Computed values

At the PBEsol on HSE06 geometries level, the Si-O pair (Si_{Zr}–O_{i}) in baddeleyite (ZrO2) (charge -1, spin 1/2, about C1 symmetry, nucleus: Zr with 8 O at 2.07 to 2.40 Å, 2.26 Å from the atom with the most spin) (remark: this charge is never the stable one; the isotropic part lacks core polarization) shows a ⁹¹Zr anisotropic hyperfine coupling constant b (A∥ = a + 2b) of 0.31 MHz.
According to DD-PBE0 on HSE06 geometries, the Sc-Ta pair (Sc_{Hf}–Ta_{Hf}) in HfZrO4 (Pc, No. 7) (polar orthorhombic phase, Hf and Zr in alternate (001) planes, charge +1, spin 1/2, about C1 symmetry, nucleus: Zr with 7 O at 2.02 to 2.27 Å, 2.27 Å from the atom with the most spin) (remark: the isotropic part lacks core polarization) has a ⁹¹Zr anisotropic hyperfine coupling constant b (A∥ = a + 2b) of 0.39 MHz.
At the r²SCAN on HSE06 geometries level, a F-on-O substitution in zircon-type ZrSiO4 (charge 0, spin 1/2, about Cs symmetry, nucleus: Zr with 7 O at 2.06 to 2.28 Å and 1 F at 2.28 Å, 3.91 Å from the atom with the most spin) (remark: hardly checked against measurements for such a metal; this charge is never the stable one; the orbital term is left out, and may be large; the isotropic part lacks core polarization; in a test radical the isotropic part was over 25% off the all-electron value) shows a ⁹¹Zr anisotropic hyperfine coupling constant b (A∥ = a + 2b) of 1.73 MHz.
According to HSE, the Ca-Zr pair (Ca_{Hf}–Zr_{Hf}) in monoclinic HfO2 (P2_1/c, No. 14) (charge -1, spin 1/2, about C1 symmetry, nucleus: Zr with 7 O at 1.95 to 2.30 Å, part of the defect, 3.83 Å from the atom with the most spin) (remark: this charge is never the stable one; the isotropic part lacks core polarization) has a ⁹¹Zr anisotropic hyperfine coupling constant b (A∥ = a + 2b) of -0.09 MHz.